Computed values

r2SCAN meta-GGA run on Ir (iridium) in Fm3̄m, one iodine atom captured by a single vacancy, I neighboring 12 Ir, incl. vacancy formation, μ_I from I2(g) (remark: not checked against measurements) finished: E_sol (no ZPE) = 4.85 eV, ZPE-corrected solution energy = 4.86 eV